Calculated properties

HfSi₂GeO₈ (P-1); DFT (PBE); mean electron mass: 0.41 m_e